| Compound | Case | Method | Remark | Axial ⁴⁷Ti hyperfine coupling b (A∥ = a + 2b) [MHz] |
|---|---|---|---|---|
| As1 Ga1 | Ti dopant on a Ga site, charge -1, spin 1, about Td symmetry, nucleus: Ti with 4 As at 2.54 Å, part of the defect and with the most spin | DFT-HSE06 | transition-metal guests' couplings missed their lab check; the orbital term is left out, and may be large | 0.00 |
| Mg1 O1 | Ti dopant on a Mg site paired with a Ga dopant on a Mg site, charge -1, spin 1, about C2v symmetry, nucleus: Ti with 6 O at 2.16 to 2.28 Å, part of the defect and with the most spin | PBEsol on HSE06 geometries | transition-metal guests' couplings missed their lab check; the orbital term is left out, and may be large | -6.50 |